DFT results

amorphous-phase CaMgSi2O6, reaction Mg-O + NH3 → Mg-NH2 + H-O of one molecule with one Mg-O bond, at one 2.1 Å bond picked for a low transition state, with the attacked Mg bonded to 5 O, and the leaving O to 1 Si, 2 Mg and 1 Ca at angles of 94°, 96° and 163° to the bond, before the molecule comes
functional: r2SCAN+rVV10
remark: a learned potential made the glass
Bader charge of the attacked Mg: 1.70 e
Bader charge of the leaving O: -1.62 e